First-principles data

With HSE06 hybrid DFT, we obtain for Ru2VO6 (P42/mnm) (remark: doubtful: it includes the strain energy of another functional's geometry) a formation energy of -1.42 eV atom⁻¹.
Calculations on BiInS3 (R3m) with r2SCAN+D3(BJ) yield a formation energy of -0.65 eV atom⁻¹.
With r2SCAN meta-GGA, we obtain for Hg3Se2Sn3Te4 (C2/m) (C2/m order with 50% unlike pairs) a formation energy of -0.20 eV atom⁻¹.
Calculations on InGa6As5Bi2 (Imm2) with r2SCAN meta-GGA yield a formation energy of -0.27 eV atom⁻¹.
Calculations on Ba2Hf13O22 (Cmce) with r2SCAN+rVV10 yield a formation energy of -3.23 eV atom⁻¹.
Calculations on TiSn3S7Te (P3m1) with vdW-DF3-opt2 yield a formation energy of -0.65 eV atom⁻¹.
With r2SCAN meta-GGA, we obtain for HgPb3Te4 (P-43m) a formation energy of -0.22 eV atom⁻¹.
Calculations on Mn3Se2Te4Zn3 (P3m1) with SevenNet-0 (machine-learned potential) yield a formation energy of -0.35 eV atom⁻¹.
Calculations on HgK2Rb3Sb2 (R-3m) with DFT (PBEsol) yield a formation energy of -0.34 eV atom⁻¹.
With OFR2, we obtain for GeLiZr (I4/mmm) a formation energy of -0.64 eV atom⁻¹.
Calculations on Al2In3PSb4 (C2) with r2SCAN+D3(BJ) (remark: doubtful: it includes the strain energy of another functional's geometry) yield a formation energy of -0.27 eV atom⁻¹.
With HSE06 hybrid DFT, we obtain for N4Rb2TiW (I-4) a formation energy of -0.81 eV atom⁻¹.
Calculations on Nb7Rh6 (R-3m) with DFT (PBEsol) yield a formation energy of -0.39 eV atom⁻¹.
With HSE06 hybrid DFT, we obtain for MgMn2NbO6 (P1) a formation energy of -2.40 eV atom⁻¹.
With MACE-MPA-0 (machine-learned potential), we obtain for SrPbCo4C4 (I422) a formation energy of 0.37 eV atom⁻¹.
With DFT (PBEsol), we obtain for CrSn (P212121) a formation energy of 0.31 eV atom⁻¹.
With r2SCAN meta-GGA, we obtain for BeLi2GeSe4 (Ama2) (remark: doubtful: it includes the strain energy of another functional's geometry) a formation energy of -0.79 eV atom⁻¹.
With PET-OMat-S (machine-learned potential), we obtain for InMn4NiSe8 (F-43m) a formation energy of -0.44 eV atom⁻¹.
Calculations on Cu2Ga2HfZr (P-6m2) (P-6m2 order with 75% unlike pairs) with r2SCAN meta-GGA yield a formation energy of -0.47 eV atom⁻¹.
With r2SCAN meta-GGA, we obtain for B20 GeMn (remark: doubtful) a formation energy of -0.07 eV atom⁻¹.
Calculations on Cu4Pt3Sn (C2/m) with r2SCAN meta-GGA yield a formation energy of -0.21 eV atom⁻¹.
Calculations on In11Ti5 (P4mm) with DFT (PBEsol) yield a formation energy of -0.13 eV atom⁻¹.
With r2SCAN meta-GGA, we obtain for AlBa2Bi5 (I4mm) a formation energy of -0.45 eV atom⁻¹.
With r2SCAN meta-GGA, we obtain for AgAlHfNi (F-43m) a formation energy of -0.15 eV atom⁻¹.